Cd$_2$SbI [P$\bar{4}$m2, No. 115] by r2SCAN+rVV10 -> E$_f$ -0.3 eV per atom
YCuTe$_2$ [P2/m, No. 10] by HSE06+D3 -> E$_f$ -1.1 eV per atom